Calculated properties

crystal & symmetry & functional & plasma frequency [eV] & √⟨v_F²⟩ [×10⁵ m/s] & product of resistivity and mean free path [×10⁻¹⁶ Ω m²] & minimum plasma frequency [eV] & maximum Drude plasma frequency [eV] & ρλ product along the best axis [×10⁻¹⁶ Ω m²] \\
\hline
Ba8P5 & C2/m & r²SCAN+rVV10 & 0.62 & 1.79 & 256 & 0.45 & 0.79 & 157 \\
tetragonal Rh1 Zn3 & I4/mmm & DFT-r2SCAN & 4.95 & 6.19 & 13.4 & 4.33 & 5.24 & 12.0 \\